First-principles data

fcc La (space group Fm-3m); r2SCAN; lattice constant a 5.281 Å; density 6.264 g/cm³; mean distance to the nearest neighbour 3.734 Å; shortest distance between two atoms 3.734 Å [experimental value: a = 5.307 Å (cF4), density = 6.166 g/cm³ (fcc)]
PbSe, (110) thin film, thickness ~13 Å, Cd replacing the outermost Pb atoms; r²SCAN+rVV10; electron affinity 4.76 eV
monoclinic MoWS2Te2 (space group No. 8), isolated sheet, thickness of 3 layers; LDA; hole mass (harmonic mean over directions) 1.906 m_e
monoclinic ordered Mg0.5Zn0.5O (space group No. 6); r2SCAN; energy of formation -2.28 eV per atom